Simulation summary

the aqueous cleavage of the Si-O bond of Si(OH)3-OSi(OH)2F (a cluster model of SiO2) by H3PO4, 3 further explicit waters, etchant at 1 mol/L, associative path | LC-ωPBE-D3(BJ)/SMD//B3LYP-D4 (remark: this method missed its lab check; the change with temperature is unreliable) | log10 of the Eyring rate per bond in s⁻¹ (80 °C, 1 mol/L of etchant) 0.9 | log10 of the Eyring rate per bond in s⁻¹ (160 °C, 1 mol/L of etchant) 0.8
a free-standing (010) film of 6 cation layers cut from polar orthorhombic (Pca21) Hf0.5Zr0.5O2, polar axis c, Hf and Zr in alternate planes, 2×1 cell, bare, doped with 2 N for O and 1 O vacancy per 53 Å² cell, dopants in the second cation layer | one-shot HSE06 on r2SCAN+rVV10 orbitals and geometries (remark: the same calculation in r2SCAN+rVV10 missed its lab check; the doped film is only metastable with the dopants in the middle; includes a rearrangement of a face with the dopants in the middle) | segregation energy from the film's middle (negative if favorable) -0.087 eV per N
amorphous InGaZnO4 of low density (4.75 g/cm³), In atom (bonded to 6 O; 3.64 Å from the defect) at interstitial H (charge +1; as a hydroxyl; nearest metals Ga at 2.4 Å, Zn at 2.6 Å, In at 2.7 Å, Ga at 3.2 Å and Zn at 3.3 Å) | r²SCAN (remark: not checked against measurements; a learned potential made the glass; includes a lasting rearrangement of the glass; without the cell's charged background, about 0.2 eV higher per unit of positive charge; with the core hole its sign may differ) | initial-state In 1s binding-energy shift (relative to its element's mean in the defect-free film) 0.16 eV | initial-state In 1s binding-energy shift (relative to the same atom without the defect) 0.09 eV
Al/Al(111), single adatom at a B-type step with alternating Al and W edge atoms | r2SCAN+rVV10 (remark: the added element's arrangement is assumed) | energy at the step's foot relative to the terrace -1.338 eV
Si-I, S_Si-Te_Si, charge +1, nearly C3v symmetry, atom: the defect's S, with 3 Si as neighbours | r²SCAN (remark: a nearby empty level may soften the modes too much) | single-atom (Einstein) wavenumber (stiffest axis, with all other atoms held) 293 cm-1 | single-atom (Einstein) wavenumber (middle axis, with all other atoms held) 256 cm-1 | single-atom (Einstein) wavenumber (softest axis, with all other atoms held) 174 cm-1 | single-atom (Einstein) wavenumber (stiffest axis, with all other atoms held, 64-site cell, one k-point) 296 cm-1
HF + Ge(GeH3)3(OGeH3) → GeF(GeH3)3 + GeH3(OH) (in water), undissociated molecules at 1 mol/L in pure water, no explicit solvent | r2SCAN-D4/SMD//B3LYP-D4 (remark: checked against only a few measurements; the continuum hydrates HF too weakly) | Gibbs energy of reaction at 25 °C -38.9 kJ/mol
pristine p(2×2)-reconstructed Si0.5Ge0.5(100) slab with tilted dimers after H adsorption at 9.8 per nm², removal of one surface atom as SiH2(g), 1.23 nm² cell | rev-vdW-DF2//r2SCAN+rVV10 (remark: not checked against measurements; a rebuilt layer, which a real surface needn't reach; an upper bound; one random arrangement of the alloy) | removal energy (at the easiest site found, with any ligands taken from the surface) 3.82 eV
Zn2SnO4 (P4122):W_Zn 6.25%, 1.5×10²¹ cm⁻³, periodic array of neutral dopants, site beside 6 O, at the undoped r2SCAN lattice, site symmetry 2, no spin-orbit coupling | TASK on r2SCAN geometries (remark: not checked against measurements) | dopant scattering potential for electrons (rms matrix element times cell volume, between states 0.81 Å⁻¹ apart and 1.69 eV from the band edge) 13 eV Å³
CF2 on GaAs(100)-(2×2) whose outermost layer consists of As-S pairs, coverage 0.78 per nm², intact | rev-vdW-DF2//r2SCAN+rVV10 (remark: not checked against measurements; at best metastable, as a reacted form is lower in r2SCAN+rVV10; a bond of the surface opens) | adsorption energy (negative if bound) -1.49 eV
otherwise H-covered cubic SiC(001)-2×1 (3C polytype), reaction CH3* → CH2* + H* (decomposition of an adsorbed fragment; the group's H moves to a surface Si atom that is bonded to its site) at the two atoms of one dimer (Si-CH3 and bare Si), 1.52 nm² cell | r2SCAN+rVV10 | H-Si distance at the transition state (a bond that the reaction forms) 1.73 Å | C-H distance at the transition state (a bond that the reaction breaks) 1.60 Å | lower bound on the transition state's imaginary frequency 1800 cm-1
MgZnSe2 (P-4m2), B on Zn's site, an ordered alloy | r2SCAN+rVV10 with HSE06 band edges (remark: a charge may not be stable; the host's gap may be too narrow; this method missed its lab check) | transition level above valence band (+1/-1) 2.76 eV | transition level below conduction band (+1/-1) 0.18 eV
amorphous In-Ga-Zn oxide (In:Ga:Zn = 2:3:1), Ga atom (neighbours O at 1.86, 1.87 and 1.87 Å; H at 1.64 Å; nearest metal Ga at 3.01 Å; 1.64 Å from the defect) at interstitial H (charge -1; as H on metal; nearest metals Ga at 1.6 Å, In at 1.9 Å, Ga at 2.9 Å, In at 3.3 Å and Ga at 3.4 Å) | HSE06 on r2SCAN geometries (remark: such values missed their lab check; a learned potential made the glass; usually not the lowest form at this charge; includes a lasting rearrangement of the glass) | quadrupole coupling C_Q of ⁷¹Ga -14.3 MHz | field-gradient asymmetry η 0.52